We ran r²SCAN+rVV10 on amorphous Zn61In33W6 oxide (remark: a learned potential made the glass) and found that its average BEC of In is 3.23 e, its average BEC of O is -2.12 e, its average BEC of W is 6.16 e and its average BEC of Zn is 2.13 e.

We ran r²SCAN+rVV10 on amorphous Ta42Ti27Zr21Hf10 oxide (remark: a learned potential made the glass) and found that its average BEC of Hf is 5.32 e, its average BEC of O is -2.54 e, its average BEC of Ta is 6.04 e, its average BEC of Ti is 4.99 e and its average BEC of Zr is 5.46 e.